Computed values

Task: estimate the r2SCAN+SOC result for a neutral native La interstitial in intermetallic LaPt3Sn (P4mm) (30-atom cell, from the pure elements) (remark: doubtful: it includes the strain energy of another functional's geometry).
Answer: defect formation enthalpy ΔHf -0.95 eV

Q: What does PBE0@PBE give for the (110) surface of beta-cristobalite-type GeO2 (I-42d) (9.0 Å film)?
A: The calculated VBM–CBM gap is 4.99 eV.
When bulk GeO2 (amorphous) is measured, the optical gap is 5.6 eV (absorption edge, fused glass).

Q: What does HSE give for the (101) surface plane of intermetallic La4PdNi (P4/mcc) (7.1 Å film)?
A: The work function Φ is 2.86 eV.

Task: estimate the MACE-MPA-0 (machine-learned potential) result for IrCo4Ni2 (R3m).
Answer: C44 95.04 GPa, isotropic Poisson ratio (VRH) 0.284, polycrystalline longitudinal elastic wave velocity vl 5.794 km/s, transverse acoustic velocity vT in polycrystalline form 3.183 km/s and Debye characteristic temperature from elastic data 464.6 K

Task: estimate the PBEsol+SOC result for intermetallic MnCo3Al4 (P4/mmm).
Answer: D(E) averaged from about 0.2 eV below to about 0.2 eV above EF 0.488 states/eV per atom, max. atomic spin moment ms 1.935 Bohr magnetons and magnitude of the largest atomic orbital magnetic moment 0.018 Bohr magnetons

Task: estimate the r²SCAN result for an In-for-Cu substitution in triclinic CuWO4 (1 in 4) (remark: not the ground state).
Answer: length of lattice vector a 4.740 Å, length of lattice vector b 4.929 Å, unit-cell edge length c 5.823 Å, doped-site bond distance d_avg, averaged over the 4 nearest neighbours 2.102 Å and volumetric strain based on volume per atom 1.659 %

Task: estimate the LDA result for a 2D slab of BiSb3S3Te3 (Pm) (2 layers) (remark: doubtful).
Answer: electron affinity (EA) 4.78 eV

Task: estimate the r²SCAN result for intermetallic Mg4TiIn (Amm2).
Answer: total magnetic moment per atom 0.39 μB/atom